First-principles data

r2SCAN meta-GGA gives pyrite-type GeN2 (space group Pa-3, cubic) (pressurized to 10 GPa) a lowest optical phonon at the zone centre (negative if imaginary) of 234.3 cm⁻¹, a mean electronic relative permittivity of 6.420, a long-wavelength refractive index (mean over directions) of 2.534 and a birefringence (extraordinary less ordinary index) of 0.000.